La$_2$IrRh$_2$Hg (space group C2/m, #12)
functional: r²SCAN+SOC
density of states N(E) averaged over approximately E$_F$ ± 0.4 eV: 0.646 states/eV per atom

ScZrP$_2$ (space group R-3m, #166)
functional: HSE06
density of states N(E) averaged over approximately E$_F$ ± 0.4 eV: 0.302 states/eV per atom

Au$_3$Zn (space group R-3m, #166), Pt-on-Au substitution (PtAu) (next to 9 Au and 3 Zn), with 3.7% platinum
functional: r²SCAN+SOC
density of states N(E) averaged over approximately E$_F$ ± 0.4 eV: 0.278 states/eV per atom

Pd3TlH (space group Pm-3m)
functional: WC
density of states N(E) averaged over approximately E$_F$ ± 0.4 eV: 0.163 states/eV per atom

Ba2MoCrO6 (space group Fm-3m), Al substituting for Mo, 1 in 4
functional: r²SCAN+rVV10
density of states N(E) averaged over approximately E$_F$ ± 0.4 eV: 0.098 states/eV per atom
degree of spin polarisation around E$_F$: -85.50 %
net magnetic moment of the simulation cell (spin only): 11 μB
largest single-site spin moment (m$_{max}$): 2.432 μB

ZrAgCu (space group P-6m2, #187)
functional: HSE06
density of states N(E) averaged over approximately E$_F$ ± 0.4 eV: 0.546 states/eV per atom

Sr$_2$Pt$_6$BSb (space group R-3m, #166), P-on-B substitution (PB), 1/4 substitution
functional: HISS
density of states N(E) averaged over approximately E$_F$ ± 0.4 eV: 0.311 states/eV per atom

Y4BiAs2Se (space group P2/m), Zr substituting for Y (next to 3 As, 2 Bi and 1 Se), 1 in 16
functional: HSE06
density of states N(E) averaged over approximately E$_F$ ± 0.4 eV: 0.256 states/eV per atom